Computed values

[DFT (r2SCAN)] (131)-oriented monoclinic Zr2Te3 surface [C2/m]: surface formation energy = 0.4 J/m^2
[r2SCAN+rVV10] (100)-oriented orthorhombic C3O6N8 surface [P2_12_12]: surface formation energy = 0.2 J/m^2
[r2SCAN+rVV10] (0001)-oriented rhombohedral Bi3S4 surface [R-3m]: surface formation energy = 0.1 J/m^2
[r2SCAN+rVV10] NaFeAlH6 [P312], (0001) surface, another cut, no spin (remark: may be polar): surface formation energy = 0.9 J/m^2
[DFT (r2SCAN)] (021)-oriented orthorhombic CaRhSn2 surface [Cmcm]: surface formation energy = 0.8 J/m^2
[r2SCAN+U] Ca2Ti3O8 [C2/m], (110) surface: surface formation energy = 1.0 J/m^2
[DFT (r2SCAN)] TlBH4 [F-43m], (110) surface: surface formation energy = 0.2 J/m^2
[r2SCAN+rVV10] (112)-oriented tetragonal Ag2CuSbTe4 surface [I-42m]: surface formation energy = 0.4 J/m^2
[r2SCAN+rVV10] (0001)-oriented rhombohedral CaGeSe2 surface [R-3m]: surface formation energy = 0.4 J/m^2
[DFT (r2SCAN)] (20-1)-oriented monoclinic La2Ag3Zn surface [Cm]: surface formation energy = 0.8 J/m^2
[r2SCAN+rVV10] (14-50)-oriented rhombohedral ScSb3S6 surface [R-3]: surface formation energy = 0.3 J/m^2
[r2SCAN+rVV10] (111)-oriented cubic KNa2Sb surface [Fm-3m]: surface formation energy = 0.4 J/m^2
[DFT (r2SCAN)] (211)-oriented tetragonal YNi4Cu8 surface [I4/mmm], no spin: surface formation energy = 1.9 J/m^2
[DFT (r2SCAN)] (0001)-oriented hexagonal Ba3Ga2Al3 surface [P6_3/mmc]: surface formation energy = 0.4 J/m^2
[r2SCAN+rVV10] Ba2BiInS5 [Cmc21], (112) surface: surface formation energy = 0.7 J/m^2
[DFT (r2SCAN)] (02-21)-oriented rhombohedral K4MnBr6 surface [R-3c]: surface formation energy = 0.2 J/m^2